Relaxed structures from a DFT study of a Ge dangling bond (backed by two Si and one Ge) near the interface of SiO2 on relaxed Si0.5Ge0.5(001)

They can include metastable forms and reference structures, such as a clean host or a free molecule. Learned potentials proposed many of the starting structures, and made any amorphous part.

A reaction's end (Ge47H4O72Si89, charge +1, net moment 1 μB), relaxed in r2SCAN:
212
Lattice="11.1006 0 0 0 11.1006 0 0.0499 0.6202 30.3851" pbc="T T T"
O 10.444 5.547 0.115
O 10.958 0.368 0.33
O 5.374 9.191 0.416
Ge 6.649 1.162 0.525
Ge 1.687 7.328 0.473
O 3.537 10.967 0.451
Si 4.7 4.783 0.703
Si 6.62 6.303 0.734
Si 0.967 1.479 0.797
Si 9.932 10.281 0.81
Si 9.528 4.455 0.895
Si 5.86 8.304 1.709
Si 2.715 0.331 1.824
Ge 5.637 2.934 1.916
Si 2.855 5.746 1.873
Ge 0.115 8.572 1.922
Si 8.239 0.167 2.051
Ge 10.981 3.045 2.102
Si 8.203 5.654 2.317
Ge 4.24 7.185 3.225
Ge 4.136 1.593 3.29
Si 1.465 4.385 3.302
Ge 9.742 7.179 3.344
Si 6.989 9.742 3.3
Si 1.541 9.9 3.297
Ge 9.607 1.578 3.454
Si 6.947 4.171 3.544
Ge 5.541 11.18 4.64
Ge 0.048 0.129 4.689
Si 2.798 2.996 4.704
Ge 0.044 5.72 4.713
Ge 5.52 5.68 4.729
Si 2.869 8.536 4.693
Si 8.383 8.525 4.762
Si 8.338 2.926 4.921
Ge 6.946 1.459 6.144
Ge 1.446 1.563 6.088
Si 4.128 4.335 6.136
Ge 1.476 7.127 6.085
Ge 7.006 7.076 6.099
Si 4.173 9.879 6.115
Si 9.743 9.887 6.125
Si 9.75 4.35 6.154
Ge 5.562 2.948 7.496
Ge 0.059 2.97 7.512
Si 2.78 5.696 7.506
Si 8.359 5.688 7.514
Ge 0.057 8.524 7.503
Ge 5.599 8.52 7.485
Si 2.802 11.24 7.488
Si 8.363 11.212 7.517
Ge 4.151 1.546 8.897
Ge 9.729 1.542 8.884
Si 1.45 4.332 8.906
Si 7.002 4.303 8.884
Ge 4.168 7.102 8.87
Ge 9.718 7.107 8.889
Si 1.461 9.881 8.902
Si 7 9.873 8.891
Si 2.818 2.978 10.281
Si 8.378 2.952 10.267
Ge 0.018 5.67 10.277
Ge 5.572 5.669 10.255
Si 2.821 8.504 10.279
Si 8.345 8.524 10.262
Ge 0.049 11.241 10.297
Ge 5.594 11.241 10.281
Ge 6.975 7.11 11.632
Si 9.7 9.869 11.643
Ge 1.478 1.58 11.688
Ge 7.021 1.569 11.679
Si 4.172 4.326 11.675
Si 9.718 4.301 11.67
Ge 1.455 7.063 11.659
Si 4.189 9.869 11.656
Si 8.345 5.698 12.988
Ge 11.095 8.474 12.986
Si 2.868 11.251 13.032
Ge 0.065 3.003 13.097
Ge 5.633 3.027 13.069
Si 2.788 5.631 13.081
Ge 5.55 8.481 13.065
Si 8.367 11.229 13.055
Si 1.409 9.875 14.269
Ge 9.752 1.544 14.448
Ge 4.274 1.57 14.441
Ge 9.73 6.995 14.408
Si 7.05 9.792 14.403
Si 6.96 4.506 14.466
Ge 4.089 7.071 14.467
Si 1.479 4.298 14.573
Si 8.562 3.238 15.67
Si 2.617 8.488 15.721
Si 8.393 8.425 15.782
Ge 5.654 11.108 15.787
Ge 0.096 11.195 15.784
Si 2.836 2.839 15.917
Ge 0.078 5.719 15.979
Ge 5.525 5.828 15.978
H 7.358 2.35 16.265
Ge 3.7 10.205 16.904
Si 2.002 0.833 17.008
Si 10.188 9.39 16.954
Si 0.835 7.751 17.101
Si 6.936 1.279 17.336
Si 4.221 4.244 17.258
Si 6.948 7.307 17.293
Ge 9.877 4.178 17.422
O 8.362 0.899 18.043
O 7.6 6.19 18.279
O 6.376 8.461 18.325
O 3.262 5.043 18.371
H 3.94 9.837 18.36
Si 5.452 2.636 18.5
O 9.793 9.823 18.501
O 1.801 0.725 18.663
O 1.062 7.692 18.749
O 4.269 1.601 18.939
Si 8.788 5.51 19.128
Si 8.918 10.98 19.207
O 0.857 5.238 19.531
Si 2.801 1.569 19.621
O 2.108 3.012 19.622
Si 2.322 4.587 19.62
O 9.828 6.665 19.601
O 6.255 3.135 19.806
Si 0.33 6.738 19.837
Si 6.539 9.089 19.816
O 7.561 10.343 19.826
O 9.842 0.664 20.289
O 5.092 9.613 20.348
O 8.126 4.822 20.44
Si 6.682 4.235 20.905
O 5.531 5.369 20.909
O 7.073 7.981 20.885
O 2.957 4.982 21.039
O 3.052 1.063 21.112
O 3.865 7.41 21.088
O 0.664 7.184 21.342
Si 4.161 5.896 21.577
Si 4.29 8.894 21.576
Si 10.358 11.384 21.797
O 2.997 9.727 22.03
O 9.805 9.881 21.989
O 0.85 11.339 22.097
O 6.805 3.47 22.302
Si 2.454 11.237 22.284
Si 6.813 7.939 22.495
O 5.39 8.691 22.77
O 9.69 1.287 22.852
Si 0.516 6.926 22.932
O 6.81 6.42 23.028
O 4.165 5.789 23.186
O 10.976 5.485 23.266
O 7.969 8.654 23.319
Si 9.494 9.114 23.371
O 10.603 7.987 23.576
O 3.016 0.618 23.716
O 1.945 7.074 23.651
Si 6.479 3.046 23.828
O 5.074 2.268 23.924
O 9.687 3.495 24.148
Si 9.2 1.984 24.224
O 7.589 1.98 24.309
Si 3.182 6.329 24.364
Si 10.057 4.998 24.508
Si 7.121 5.915 24.548
O 9.557 10.074 24.628
O 6.516 4.416 24.707
O 8.723 5.888 24.697
Si 3.979 1.415 24.755
O 2.717 5.063 25.233
O 3.927 7.401 25.304
O 3.056 2.48 25.529
O 9.786 1.305 25.572
O 6.497 6.98 25.6
O 10.869 5.069 25.893
Si 10.132 10.857 25.879
O 4.678 11.539 25.853
O 0.635 10.661 26.013
Si 3.13 3.904 26.27
Si 5.165 7.577 26.333
O 5.238 9.136 26.769
O 4.579 4.178 26.926
Si 4.484 10.533 27.123
O 9.449 10.263 27.223
O 2.891 10.297 27.307
Si 1.42 10.918 27.413
O 2.125 3.882 27.507
Si 10.599 5.037 27.48
O 1.353 1.395 27.698
O 4.943 6.687 27.666
O 9.095 5.551 27.808
O 10.788 3.525 28.074
Si 5.14 5.134 28.099
O 6.69 4.702 28.249
O 0.56 6.06 28.166
Si 1.163 2.871 28.293
O 5.006 11.145 28.546
Si 10.136 9.704 28.578
O 0.6 10.166 28.59
O 10.184 8.106 28.741
Si 7.965 5.391 28.95
Si 0.156 7.053 29.383
O 4.398 4.957 29.529
O 7.438 6.79 29.628
H 7.425 2.297 29.676
O 1.581 2.848 29.846
O 9.313 10.327 29.817
O 8.577 4.439 30.131
Si 5.052 11.266 30.183
H 2.77 8.95 30.349

A reaction's end (Ge47H4O72Si89, charge +1, net moment 1 μB), relaxed in r2SCAN:
212
Lattice="11.1006 0 0 0 11.1006 0 0.0499 0.6202 30.3851" pbc="T T T"
O 10.445 5.545 0.123
O 10.958 0.365 0.328
O 5.376 9.188 0.413
Ge 6.648 1.159 0.523
Ge 1.687 7.324 0.472
O 3.537 10.962 0.454
Si 4.699 4.781 0.7
Si 6.621 6.298 0.733
Si 0.967 1.476 0.797
Si 9.932 10.277 0.807
Si 9.529 4.451 0.898
Si 5.861 8.3 1.706
Si 2.714 0.327 1.824
Ge 5.635 2.931 1.913
Si 2.854 5.742 1.872
Ge 0.114 8.568 1.92
Si 8.238 0.163 2.046
Ge 10.981 3.04 2.103
Si 8.201 5.649 2.319
Ge 4.239 7.182 3.222
Ge 4.135 1.591 3.288
Si 1.465 4.382 3.301
Ge 9.74 7.176 3.342
Si 6.988 9.739 3.297
Si 1.539 9.896 3.296
Ge 9.606 1.571 3.451
Si 6.943 4.166 3.544
Ge 5.541 11.177 4.636
Ge 0.045 0.124 4.689
Si 2.797 2.993 4.702
Ge 0.042 5.716 4.709
Ge 5.516 5.678 4.728
Si 2.868 8.531 4.69
Si 8.381 8.522 4.76
Si 8.336 2.917 4.915
Ge 6.945 1.452 6.142
Ge 1.444 1.56 6.085
Si 4.125 4.333 6.136
Si 9.746 4.343 6.144
Ge 1.475 7.122 6.082
Ge 7.002 7.074 6.097
Si 4.173 9.876 6.108
Si 9.74 9.882 6.125
Ge 5.565 2.948 7.49
Ge 0.054 2.967 7.504
Si 2.776 5.694 7.508
Si 8.354 5.677 7.505
Ge 0.054 8.517 7.5
Ge 5.595 8.519 7.482
Si 2.803 11.236 7.481
Si 8.358 11.203 7.518
Ge 4.157 1.542 8.886
Ge 9.723 1.54 8.875
Si 1.438 4.329 8.902
Si 6.996 4.305 8.884
Ge 4.166 7.103 8.869
Ge 9.714 7.09 8.879
Si 1.463 9.877 8.893
Si 6.995 9.863 8.897
Si 8.374 2.948 10.261
Si 2.825 2.982 10.258
Ge 5.571 5.678 10.258
Ge 11.107 5.664 10.284
Si 2.819 8.503 10.278
Si 8.332 8.487 10.254
Ge 0.046 11.236 10.279
Ge 5.59 11.24 10.283
Si 9.711 9.829 11.603
Ge 1.499 1.567 11.654
Ge 7.014 1.582 11.68
Si 4.163 4.333 11.662
Si 9.694 4.298 11.677
Ge 1.451 7.059 11.657
Ge 6.976 7.091 11.667
Si 4.189 9.865 11.658
Si 8.326 5.665 13.044
Ge 11.089 8.461 12.99
Si 8.342 11.161 12.995
Si 2.866 11.251 13.03
Ge 0.114 3.033 13.053
Ge 5.606 3.04 13.063
Si 2.785 5.638 13.082
Ge 5.549 8.492 13.082
Ge 9.985 1.308 14.215
Si 1.419 9.858 14.263
Ge 4.266 1.577 14.427
Ge 9.719 6.995 14.423
Si 7.035 9.816 14.432
Si 6.866 4.522 14.512
Ge 4.064 7.099 14.472
Si 1.48 4.312 14.588
H 9.02 2.452 15.036
Si 2.636 8.525 15.747
Si 8.385 8.435 15.79
Ge 0.141 11.151 15.829
Ge 5.724 11.239 15.805
Si 2.848 2.861 15.911
Si 8.125 3.263 16.033
Ge 0.077 5.741 15.986
Ge 5.473 5.879 16.002
Ge 3.776 10.25 16.889
Si 2.053 0.851 17.002
Si 10.177 9.371 16.985
Si 0.852 7.756 17.121
Si 7.096 1.539 17.208
Si 4.211 4.269 17.282
Si 6.933 7.337 17.309
Ge 9.817 4.249 17.405
O 8.377 0.916 18.054
O 7.584 6.233 18.306
O 6.367 8.505 18.323
H 3.966 9.875 18.349
O 3.229 5.057 18.381
Si 5.483 2.646 18.466
O 9.78 9.831 18.516
O 1.831 0.734 18.651
O 1.075 7.673 18.765
O 4.297 1.603 18.898
Si 8.778 5.542 19.148
Si 8.903 11.004 19.212
Si 2.844 1.568 19.61
O 2.138 3.005 19.641
Si 2.309 4.584 19.639
O 0.835 5.22 19.554
O 9.825 6.69 19.63
O 6.243 3.139 19.805
Si 6.532 9.118 19.822
Si 0.329 6.731 19.857
O 7.564 10.359 19.857
O 9.845 0.673 20.294
O 8.113 4.838 20.448
O 5.082 9.63 20.358
Si 6.671 4.236 20.902
O 5.52 5.37 20.913
O 7.054 7.987 20.875
O 3.106 1.043 21.094
O 2.941 4.997 21.054
O 3.864 7.418 21.093
O 0.679 7.181 21.355
Si 4.154 5.904 21.583
Si 4.287 8.901 21.583
Si 10.374 11.395 21.792
O 2.99 9.726 22.042
O 9.856 9.881 21.992
O 0.871 11.385 22.073
O 6.802 3.474 22.302
Si 2.47 11.249 22.272
Si 6.813 7.949 22.487
O 5.39 8.698 22.775
O 9.695 1.278 22.861
Si 0.522 6.923 22.944
O 6.818 6.433 23.028
O 4.166 5.797 23.193
O 10.991 5.476 23.273
O 7.976 8.675 23.293
Si 9.506 9.116 23.364
O 10.595 7.972 23.583
O 3.024 0.633 23.707
O 1.946 7.082 23.671
Si 6.483 3.053 23.828
O 5.077 2.279 23.933
Si 9.202 1.981 24.227
O 9.693 3.491 24.153
O 7.591 1.985 24.309
Si 3.186 6.333 24.373
Si 10.064 4.994 24.51
Si 7.13 5.922 24.544
O 9.562 10.068 24.629
O 6.522 4.425 24.706
O 8.732 5.887 24.694
Si 3.982 1.42 24.755
O 2.72 5.065 25.239
O 3.935 7.401 25.314
O 3.055 2.479 25.535
O 9.78 1.301 25.578
O 6.509 6.987 25.601
O 10.873 5.064 25.898
Si 10.132 10.854 25.879
O 4.676 11.538 25.852
O 0.635 10.663 26.015
Si 3.132 3.904 26.273
Si 5.177 7.579 26.336
O 5.246 9.137 26.774
O 4.582 4.177 26.927
Si 4.485 10.532 27.121
O 9.45 10.254 27.222
O 2.893 10.291 27.308
Si 1.423 10.914 27.415
O 2.129 3.88 27.512
Si 10.602 5.029 27.483
O 1.361 1.389 27.708
O 4.959 6.687 27.669
O 9.097 5.544 27.811
O 10.792 3.518 28.077
Si 5.145 5.132 28.099
O 0.56 6.053 28.172
Si 1.168 2.868 28.296
O 6.692 4.692 28.256
O 5.004 11.147 28.546
Si 10.137 9.698 28.577
O 0.602 10.159 28.59
O 10.183 8.101 28.744
Si 7.967 5.383 28.953
Si 0.154 7.048 29.386
O 4.397 4.958 29.527
O 7.441 6.784 29.63
H 7.424 2.294 29.675
O 9.314 10.322 29.815
O 1.584 2.847 29.851
O 8.58 4.433 30.135
Si 5.051 11.263 30.182
H 2.772 8.947 30.354

A reaction's end (Ge47H4O72Si89, charge +1, net moment 1 μB), relaxed in r2SCAN:
212
Lattice="11.1006 0 0 0 11.1006 0 0.0499 0.6202 30.3851" pbc="T T T"
O 10.464 5.533 0.122
O 10.966 0.372 0.334
O 5.372 9.188 0.408
O 3.537 10.968 0.446
Ge 6.646 1.159 0.513
Ge 1.688 7.33 0.462
Si 4.698 4.783 0.692
Si 6.625 6.3 0.727
Si 0.97 1.488 0.798
Si 9.934 10.286 0.8
Si 9.532 4.45 0.888
Si 5.858 8.307 1.704
Si 2.721 0.33 1.821
Ge 5.634 2.933 1.911
Si 2.852 5.747 1.869
Ge 0.112 8.569 1.918
Si 8.235 0.173 2.047
Ge 10.974 3.044 2.115
Si 8.207 5.654 2.315
Ge 4.233 7.189 3.217
Ge 4.135 1.598 3.286
Si 1.461 4.389 3.298
Ge 9.738 7.182 3.34
Si 6.988 9.745 3.292
Si 1.533 9.903 3.287
Ge 9.598 1.578 3.456
Si 6.942 4.173 3.534
Ge 5.54 11.185 4.645
Ge 0.045 0.129 4.698
Si 2.793 3 4.708
Ge 0.04 5.724 4.72
Ge 5.514 5.691 4.731
Si 2.862 8.538 4.696
Si 8.373 8.528 4.767
Si 8.324 2.928 4.93
Ge 1.44 1.569 6.09
Si 4.123 4.341 6.132
Si 9.74 4.353 6.15
Ge 1.47 7.133 6.087
Ge 6.998 7.081 6.101
Si 4.167 9.884 6.11
Si 9.735 9.888 6.126
Ge 6.937 1.461 6.152
Ge 0.045 2.973 7.522
Ge 5.548 2.956 7.514
Si 2.776 5.702 7.52
Si 8.35 5.692 7.526
Ge 0.045 8.526 7.519
Ge 5.588 8.524 7.498
Si 2.798 11.245 7.497
Si 8.355 11.21 7.534
Ge 4.142 1.548 8.909
Ge 9.717 1.547 8.891
Si 1.436 4.335 8.908
Si 6.991 4.312 8.892
Ge 4.16 7.109 8.878
Ge 9.708 7.107 8.901
Si 1.453 9.888 8.905
Si 6.99 9.869 8.905
Si 2.798 2.979 10.296
Si 8.364 2.956 10.285
Ge 5.566 5.685 10.279
Ge 11.107 5.671 10.301
Si 2.809 8.511 10.295
Si 8.329 8.513 10.291
Ge 0.039 11.247 10.311
Ge 5.589 11.247 10.303
Si 9.691 9.871 11.647
Ge 1.455 1.588 11.706
Ge 7.012 1.576 11.7
Si 4.155 4.335 11.673
Si 9.703 4.302 11.691
Ge 1.444 7.07 11.67
Ge 6.969 7.102 11.679
Si 4.179 9.873 11.667
Si 8.32 5.666 13.044
Ge 11.075 8.475 13.005
Si 2.852 11.258 13.043
Ge 0.035 2.997 13.13
Ge 5.606 3.042 13.075
Si 2.778 5.64 13.094
Ge 5.543 8.502 13.098
Si 8.376 11.236 13.072
Si 1.398 9.878 14.278
Ge 4.261 1.574 14.436
Ge 9.713 6.996 14.424
Si 7.032 9.839 14.426
Ge 9.709 1.569 14.489
Si 6.944 4.444 14.524
Ge 4.078 7.082 14.478
Si 1.457 4.314 14.58
Si 2.628 8.515 15.737
Si 8.327 3.033 15.819
Si 8.387 8.454 15.781
Ge 0.085 11.206 15.786
Ge 5.716 11.236 15.826
Si 2.829 2.858 15.909
Ge 0.054 5.734 15.983
Ge 5.517 5.832 15.975
Ge 3.752 10.246 16.878
Si 2.013 0.837 16.988
Si 10.191 9.399 16.968
Si 0.838 7.753 17.103
Si 7.136 1.559 17.166
Si 4.222 4.258 17.26
Si 6.953 7.313 17.283
Ge 9.82 4.153 17.35
H 10.813 3.08 17.815
O 8.373 0.913 18.063
O 7.632 6.188 18.232
O 6.377 8.458 18.318
H 3.944 9.86 18.336
Si 5.495 2.628 18.429
O 3.27 5.077 18.364
O 9.789 9.828 18.509
O 1.829 0.73 18.645
O 1.062 7.658 18.748
O 4.325 1.548 18.834
Si 8.799 5.463 19.082
Si 8.905 10.994 19.204
O 0.867 5.191 19.522
Si 2.884 1.547 19.572
O 2.217 3 19.607
Si 2.35 4.581 19.612
O 9.832 6.615 19.593
O 6.182 3.109 19.814
Si 0.331 6.69 19.825
Si 6.542 9.094 19.805
O 7.574 10.332 19.849
O 9.841 0.667 20.292
O 5.093 9.614 20.339
O 8.108 4.781 20.386
Si 6.667 4.216 20.874
O 5.542 5.377 20.906
O 7.062 7.97 20.869
O 2.959 4.992 21.04
O 3.143 1.031 21.063
O 3.868 7.413 21.09
O 0.671 7.138 21.33
Si 4.17 5.899 21.569
Si 4.297 8.897 21.568
Si 10.391 11.39 21.778
O 2.999 9.724 22.029
O 9.898 9.868 21.985
O 0.89 11.405 22.046
Si 2.489 11.252 22.241
O 6.808 3.476 22.289
Si 6.822 7.952 22.477
O 5.397 8.697 22.765
O 9.706 1.256 22.863
Si 0.521 6.889 22.917
O 6.832 6.44 23.03
O 4.178 5.789 23.182
O 10.999 5.441 23.266
O 7.982 8.694 23.276
Si 9.523 9.099 23.345
O 10.583 7.927 23.557
O 3.032 0.637 23.683
O 1.942 7.058 23.652
Si 6.485 3.054 23.811
O 5.073 2.292 23.932
Si 9.194 1.963 24.216
O 9.686 3.474 24.161
O 7.583 1.972 24.289
Si 3.189 6.321 24.352
Si 10.065 4.978 24.502
Si 7.137 5.918 24.539
O 9.603 10.032 24.624
Si 3.982 1.418 24.739
O 6.53 4.42 24.699
O 8.739 5.878 24.699
O 2.731 5.054 25.228
O 3.931 7.393 25.3
O 3.051 2.463 25.54
O 9.758 1.281 25.575
O 6.511 6.977 25.603
O 4.673 11.53 25.837
O 10.877 5.049 25.893
Si 10.136 10.842 25.87
O 0.642 10.681 26.024
Si 3.133 3.893 26.263
Si 5.173 7.572 26.321
O 5.239 9.129 26.768
O 4.582 4.162 26.928
Si 4.485 10.528 27.107
O 9.453 10.238 27.214
O 2.894 10.295 27.318
Si 1.425 10.919 27.423
O 2.129 3.882 27.506
Si 10.604 5.031 27.474
O 1.364 1.389 27.742
O 4.949 6.682 27.659
O 9.1 5.548 27.809
O 10.794 3.527 28.088
Si 5.14 5.13 28.089
O 0.559 6.063 28.16
Si 1.172 2.877 28.3
O 6.689 4.695 28.256
O 5.011 11.145 28.535
Si 10.136 9.697 28.573
O 0.602 10.151 28.592
O 10.172 8.101 28.766
Si 7.965 5.388 28.943
Si 0.155 7.048 29.379
O 4.396 4.96 29.523
O 7.443 6.789 29.626
H 7.422 2.305 29.67
O 9.315 10.338 29.808
O 1.583 2.873 29.86
O 8.576 4.44 30.131
Si 5.049 11.262 30.167
H 2.772 8.956 30.351

A reaction's end (Ge47H4O72Si89, charge +1, net moment 1 μB), relaxed in r2SCAN:
212
Lattice="11.1006 0 0 0 11.1006 0 0.0499 0.6202 30.3851" pbc="T T T"
O 10.462 5.529 0.132
O 10.962 0.366 0.33
O 5.376 9.188 0.412
Ge 6.651 1.159 0.523
Ge 1.694 7.326 0.478
O 3.538 10.963 0.453
Si 4.703 4.781 0.704
Si 6.622 6.3 0.737
Si 0.97 1.476 0.804
Si 9.936 10.28 0.812
Si 9.53 4.446 0.903
Si 5.861 8.303 1.707
Si 2.718 0.327 1.827
Ge 5.641 2.931 1.914
Si 2.859 5.742 1.875
Ge 0.118 8.57 1.923
Si 8.24 0.165 2.05
Ge 10.98 3.037 2.111
Si 8.206 5.651 2.32
Ge 4.242 7.182 3.225
Ge 4.14 1.591 3.288
Si 1.468 4.381 3.301
Ge 9.745 7.177 3.342
Si 6.991 9.739 3.297
Si 1.543 9.896 3.3
Ge 9.606 1.571 3.459
Si 6.949 4.167 3.545
Ge 5.545 11.178 4.636
Ge 0.049 0.123 4.691
Si 2.801 2.993 4.701
Ge 0.048 5.717 4.707
Ge 5.522 5.678 4.728
Si 2.871 8.531 4.693
Si 8.385 8.523 4.759
Si 8.338 2.92 4.923
Ge 6.946 1.452 6.146
Ge 1.449 1.56 6.084
Si 4.13 4.332 6.134
Si 9.755 4.347 6.145
Ge 1.477 7.122 6.084
Ge 7.009 7.074 6.094
Si 4.178 9.877 6.109
Si 9.742 9.883 6.126
Ge 5.563 2.946 7.495
Ge 0.06 2.967 7.504
Si 2.782 5.692 7.504
Si 8.367 5.685 7.503
Ge 0.055 8.519 7.5
Ge 5.604 8.52 7.479
Si 2.807 11.236 7.48
Si 8.361 11.204 7.52
Ge 4.153 1.539 8.893
Ge 9.73 1.542 8.875
Si 1.447 4.327 8.9
Si 7.013 4.302 8.87
Ge 4.173 7.103 8.858
Ge 9.714 7.105 8.888
Si 1.465 9.878 8.891
Si 7 9.863 8.9
Ge 5.595 5.682 10.233
Si 8.378 2.949 10.26
Si 2.814 2.97 10.271
Ge 11.116 5.666 10.27
Si 2.829 8.505 10.268
Si 8.341 8.508 10.275
Ge 0.045 11.232 10.279
Ge 5.596 11.24 10.284
Si 4.208 4.316 11.625
Ge 1.456 7.062 11.638
Si 9.704 9.865 11.634
Ge 1.477 1.561 11.674
Ge 7.034 1.564 11.678
Si 9.708 4.31 11.662
Ge 6.974 7.095 11.663
Si 4.189 9.864 11.655
Ge 5.637 3.031 13.05
Si 2.849 5.647 13.015
Si 8.321 5.653 13.026
Ge 11.114 8.485 12.974
Si 2.865 11.244 13.032
Ge 11.108 2.954 13.069
Ge 5.549 8.495 13.082
Si 8.383 11.224 13.055
Si 1.403 9.88 14.285
Ge 4.306 1.546 14.409
Si 1.654 4.105 14.364
Ge 9.681 7.056 14.367
Si 7.03 9.839 14.417
Ge 9.708 1.56 14.483
Si 6.953 4.446 14.517
Ge 4.089 7.073 14.478
H 1.045 5.172 15.414
Si 2.629 8.507 15.737
Si 8.32 3.014 15.812
Si 8.382 8.478 15.786
Ge 0.095 11.227 15.781
Ge 5.73 11.223 15.827
Si 2.9 2.809 15.909
Ge 5.536 5.838 15.973
Ge 10.864 5.958 16.206
Ge 3.766 10.232 16.882
Si 2.027 0.819 16.992
Si 10.169 9.459 16.983
Si 7.121 1.562 17.18
Si 0.845 7.873 17.185
Si 4.237 4.274 17.256
Si 6.949 7.335 17.295
Ge 9.756 4.136 17.409
O 8.357 0.947 18.098
O 3.253 5.091 18.332
O 7.6 6.226 18.289
O 6.375 8.495 18.314
H 3.953 9.859 18.344
Si 5.496 2.652 18.442
O 9.757 9.863 18.524
O 1.838 0.732 18.646
O 1.061 7.75 18.822
O 4.319 1.587 18.866
Si 8.77 5.511 19.141
Si 8.881 11.023 19.238
O 0.865 5.246 19.491
Si 2.865 1.577 19.581
O 2.175 3.023 19.567
Si 2.336 4.604 19.587
O 9.832 6.652 19.608
O 6.223 3.145 19.802
Si 6.524 9.11 19.814
Si 0.331 6.732 19.857
O 7.55 10.354 19.874
O 9.823 0.686 20.322
O 5.069 9.621 20.336
O 8.102 4.833 20.45
Si 6.657 4.236 20.902
O 5.52 5.384 20.916
O 7.039 7.977 20.869
O 2.948 4.995 21.016
O 3.108 1.079 21.079
O 3.841 7.423 21.091
O 0.666 7.139 21.368
Si 4.144 5.908 21.572
Si 4.273 8.908 21.568
Si 10.374 11.399 21.808
O 2.98 9.749 22.014
O 9.892 9.873 22.002
O 0.874 11.423 22.065
O 6.788 3.475 22.301
Si 2.472 11.275 22.253
Si 6.8 7.959 22.482
O 5.375 8.707 22.762
O 9.682 1.258 22.891
O 6.81 6.448 23.038
Si 0.506 6.894 22.956
O 4.142 5.791 23.181
O 10.99 5.442 23.285
O 7.962 8.704 23.27
Si 9.503 9.106 23.362
O 10.558 7.931 23.579
O 3.026 0.639 23.694
O 1.925 7.074 23.688
Si 6.469 3.06 23.829
O 5.062 2.29 23.937
O 9.688 3.471 24.187
O 7.571 1.988 24.315
Si 9.181 1.966 24.25
Si 3.177 6.327 24.373
Si 10.057 4.978 24.525
Si 7.124 5.927 24.549
O 9.569 10.04 24.638
O 6.507 4.433 24.705
O 8.726 5.874 24.696
Si 3.974 1.42 24.755
O 2.725 5.059 25.245
O 3.938 7.397 25.304
O 3.044 2.471 25.543
O 9.742 1.276 25.603
O 6.512 6.991 25.61
O 4.669 11.533 25.847
O 10.871 5.065 25.908
Si 10.12 10.834 25.891
O 0.626 10.666 26.026
Si 3.13 3.896 26.279
Si 5.171 7.577 26.336
O 5.234 9.134 26.777
O 4.581 4.163 26.935
Si 4.478 10.532 27.122
O 9.442 10.224 27.23
O 2.886 10.296 27.313
Si 1.415 10.915 27.424
O 2.126 3.879 27.518
Si 10.603 5.033 27.493
O 1.352 1.39 27.722
O 4.947 6.679 27.664
O 9.099 5.55 27.819
O 10.79 3.523 28.091
Si 5.143 5.127 28.101
O 0.565 6.057 28.176
Si 1.166 2.87 28.306
O 6.693 4.696 28.255
O 5.002 11.148 28.544
Si 10.133 9.688 28.59
O 0.597 10.154 28.597
O 10.181 8.093 28.771
Si 7.966 5.387 28.956
Si 0.163 7.043 29.398
O 4.401 4.956 29.532
O 7.44 6.787 29.633
H 7.426 2.295 29.675
O 9.312 10.325 29.823
O 1.587 2.852 29.86
O 8.578 4.436 30.139
Si 5.051 11.264 30.18
H 2.777 8.948 30.352
